## CdK2S4Sn(001) surface (space group I-42m), slab thickness = 10.1 Å
optB88-vdW results
ionization potential: 5.86 eV

## FeH6MgRb2(11-20) surface (space group P-3m1), slab thickness = 6.0 Å
HSE12s results
electron affinity: 1.37 eV

## Au12InSi (space group R-3)
v2-sregTM results
density of states within about 0.4 eV of the Fermi level: 0.268 states/eV per atom

## Ba3NaO9Ru2 (space group P-3m1), Sr_Ba (site 1 of 2), 1 of 6 replaced
PBEsol+DMFT results
largest lasting moment of a d shell in the paramagnet: 1.433 μB
largest instantaneous moment of a d shell: 2.118 μB

## Ag5Bi2MgSe8 (space group P1), close dopant pair
SG4 results
remark: doubtful: it includes the strain energy of another functional's geometry
interaction energy of the pair (negative for attraction): -0.058 eV

## NiPtZr2 (space group Pmn21)
hybrid DFT (HSE06) results
calculated band gap: 0.00 eV

## Co5Fe6Ni, slab model of the (10-10) surface, ~10 Å thick ({211} of the parent cubic lattice), outermost Fe replaced by Pt
DFT (PBEsol) results
density of states within about 0.2 eV of the Fermi level: 0.887 states/eV per atom
spin polarisation near the Fermi level: -63.49 %
largest spin moment on one atom: 2.848 μB

## RuRh7 (space group Fm-3m)
BLYP results
density of states within about 0.4 eV of the Fermi level: 1.342 states/eV per atom

## Al6CuNiPt2 (space group P3m1)
HSE03 results
calculated band gap: 0.00 eV

## AuMn2N(11-20) surface (space group R-3m), slab thickness = 8.6 Å
DFT (LDA) results
remark: doubtful: it includes the strain energy of another functional's geometry
surface energy: 2.19 J/m²

## Ge8Si3Sn (space group Pm), V_Ge^× (site 5 of 8), 24-atom cell, μi = μi(pure element)
DFT (LDA) results
remark: doubtful: it includes the strain energy of another functional's geometry
formation energy: 1.54 eV

## Cs2AgNbSe4 (space group Fddd), Sn substituting for Nb, 1 in 4
hybrid DFT (HSE06) results
remark: doubtful: it includes the strain energy of another functional's geometry
substitution energy: 3.29 eV